Calculated properties

compound, symmetry, theory, TDDFT principal electron energy-loss peak position [eV]
CaYIn6, #123, time-dependent r²SCAN, 12.1